PrPt₆B₂ [#191] was studied in r2SCAN+rVV10 (remark: 4f moments left out), where its total magnetic moment per atom equals 0.0 μB/atom.

Within rev-vdW-DF2, gold monochloride [#141] is found to have a total magnetic moment per atom of 0.0 μB/atom.

Within r2SCAN meta-GGA, ordered NaMg₀.₅Hg₀.₅Sb [#115] is found to have a total magnetic moment per atom of 0.0 μB/atom.

Within r2SCAN meta-GGA, Ca₂(HF)₂(AsF₆)(HF₂)₂F [#95] is found to have a total magnetic moment per atom of 0.0 μB/atom.

strontium iodide [#58] was studied in r2SCAN+rVV10, where its total magnetic moment per atom equals 0.0 μB/atom.

Nb₅Ga₃ [#140] was studied in r2SCAN meta-GGA, where its total magnetic moment per atom equals 0.0 μB/atom.

Within r2SCAN meta-GGA, Ba₂HoSbO₆ [#225] (remark: 4f moments left out) is found to have a total magnetic moment per atom of 0.0 μB/atom.

TlCuHgI₄ [#82] was studied in HSE06 hybrid DFT, where its total magnetic moment per atom equals 0.0 μB/atom.

Within r2SCAN+rVV10, BaHg₂Bi [#225] is found to have a total magnetic moment per atom of 0.0 μB/atom.

Within r2SCAN+rVV10, CoTeSeBr₂ [#6] is found to have a total magnetic moment per atom of 0.1 μB/atom.

orthorhombic lead monoxide was studied in rev-vdW-DF2, where its total magnetic moment per atom equals 0.0 μB/atom.

Within r2SCAN meta-GGA, NaAlO2 [Fd-3m] is found to have a total magnetic moment per atom of 0.0 μB/atom.

SrZn₂ [#191] was studied in r2SCAN meta-GGA, where its total magnetic moment per atom equals 0.0 μB/atom.

Within DFT (PBEsol), Pd₅HgIn₄ [#166] is found to have a total magnetic moment per atom of 0.0 μB/atom.

Within r2SCAN+rVV10, Na₆HS₂F [#225] is found to have a total magnetic moment per atom of 0.0 μB/atom.

Within r2SCAN meta-GGA, α-aluminium oxyhydroxide is found to have a total magnetic moment per atom of 0.0 μB/atom.

Within r2SCAN meta-GGA, LiMg₂Ga [#194] is found to have a total magnetic moment per atom of 0.0 μB/atom.

Within r2SCAN+rVV10, ordered BaBr₀.₅Cl₁.₅ [#224] is found to have a total magnetic moment per atom of 0.0 μB/atom.

Within r2SCAN+rVV10, Ti₂InN [#194] is found to have a total magnetic moment per atom of 0.0 μB/atom.

Within r2SCAN meta-GGA, La2CeO5 [R-3m] is found to have a total magnetic moment per atom of 0.0 μB/atom.

HgPtO₂ [#12] was studied in optB86b-vdW, where its total magnetic moment per atom equals 0.0 μB/atom.

Within r2SCAN+D4, ordered NbS₂I₀.₅Br₁.₅ [#8] is found to have a total magnetic moment per atom of 0.0 μB/atom.

Sr2PbMoO6 [C2/m] was studied in r2SCAN meta-GGA, where its total magnetic moment per atom equals 0.0 μB/atom.

Within r2SCAN meta-GGA, Sr₃ZnSi₂O₈ [#15] is found to have a total magnetic moment per atom of 0.0 μB/atom.

Within r2SCAN meta-GGA, CaMn2As2 [P63/mmc] is found to have a total magnetic moment per atom of 0.0 μB/atom.

MoBeB [#109] was studied in r2SCAN meta-GGA, where its total magnetic moment per atom equals 0.0 μB/atom.

TiSnSb [Fddd] was studied in r2SCAN meta-GGA, where its total magnetic moment per atom equals 0.0 μB/atom.

Ba₃Pd₂Bi₂S [#194] was studied in r2SCAN meta-GGA, where its total magnetic moment per atom equals 0.0 μB/atom.

HgBF4 [C2/m] was studied in HSE06 hybrid DFT, where its total magnetic moment per atom equals 0.0 μB/atom.

Within DFT (PBEsol), CaNi₂Si₂ [#139] is found to have a total magnetic moment per atom of 0.0 μB/atom.

Within r2SCAN+rVV10, Lu₂MgSe₄ [#10] is found to have a total magnetic moment per atom of 0.0 μB/atom.

Within r2SCAN+rVV10, Ag₂HgF₄ [#55] is found to have a total magnetic moment per atom of 0.0 μB/atom.